harmonic transition-state theory on rev-vdW-DF2 predicts that *H2O → *OH + *H on C6H6*-precovered Mo(110), 1.7 C6H6* nm⁻² (1.75 nm² cell) (remark: this method missed its lab check on clean surfaces' barriers; any barrier to entering the layer is left out) has a log10 of the probability of reaction per impinging gas molecule at 300 °C, provided the layer does not block it of -0.2.